First-principles data

At the HSE12 level, Y2RuNi [P4/mmm, tetragonal] (remark: doubtful) shows a mean magnitude of the group velocity on the Fermi surface of 6.037 10⁵ m/s. According to DFT-LDA, ZrAl2 [P6/mmm] (remark: doubtful) has a mean magnitude of the group velocity on the Fermi surface of 6.361 10⁵ m/s. At the OFR2 level, NiAuBi2 [P-3m1] (remark: doubtful) shows a mean magnitude of the group velocity on the Fermi surface of 6.254 10⁵ m/s. At the TM level, NbGa [Cmcm, orthorhombic] (-0.5% biaxial strain in the (010) plane) shows a mean magnitude of the group velocity on the Fermi surface of 4.593 10⁵ m/s, a strain-induced change in total energy of 1.162 meV/atom and a mean in-plane stress (negative in compression) of -1.886 GPa. According to r2SCAN meta-GGA, Ni2PdIn [P4/mmm, tetragonal] (remark: doubtful) has a mean magnitude of the group velocity on the Fermi surface of 3.070 10⁵ m/s. At the MS1 level, RuIrGa2 [P4/mmm, tetragonal] (remark: doubtful) shows a mean magnitude of the group velocity on the Fermi surface of 6.877 10⁵ m/s. According to HSE06 hybrid DFT, SrLa [P-3m1, trigonal] (remark: doubtful) has a mean magnitude of the group velocity on the Fermi surface of 2.584 10⁵ m/s. According to HSE06 hybrid DFT, AuInPd2 [P4mm, tetragonal] (remark: doubtful) has a mean magnitude of the group velocity on the Fermi surface of 9.346 10⁵ m/s. At the DFT (PBEsol) level, Cu3Cd [Pm-3m, cubic] (on the lattice of Au3Cd) (remark: doubtful) shows a mean magnitude of the group velocity on the Fermi surface of 10.25 10⁵ m/s. According to AM05, CaLaCoCu [Amm2] (remark: doubtful) has a mean magnitude of the group velocity on the Fermi surface of 2.952 10⁵ m/s. According to r2SCAN meta-GGA, InAl2 [R-3m, rhombohedral] (remark: doubtful) has a mean magnitude of the group velocity on the Fermi surface of 11.10 10⁵ m/s. According to optB88-vdW, BaSbAs [P3m1, trigonal] (remark: doubtful) has a mean magnitude of the group velocity on the Fermi surface of 6.459 10⁵ m/s. At the HISS+SOC level, Ba2SrCa [F-43m] (remark: doubtful) shows a mean magnitude of the group velocity on the Fermi surface of 2.520 10⁵ m/s. According to rev-vdW-DF2, Ti2ZrC [C2/m] (remark: doubtful) has a mean magnitude of the group velocity on the Fermi surface of 2.349 10⁵ m/s. At the DFT (PBEsol) level, TiAu2Ga [Fm-3m] shows a mean magnitude of the group velocity on the Fermi surface of 4.170 10⁵ m/s, an elastic constant C11 of 150.7 GPa, an elastic constant C12 of 154.2 GPa and an elastic constant C44 of 59.90 GPa. According to r2SCAN meta-GGA, CuAl [Pmmm, orthorhombic] (on the lattice of PtAl) (remark: doubtful) has a mean magnitude of the group velocity on the Fermi surface of 8.703 10⁵ m/s.